Computed values

[HSEsol] monoclinic Ca2MgSc2HfO8 in P21/c: calculated band gap = 5.34 eV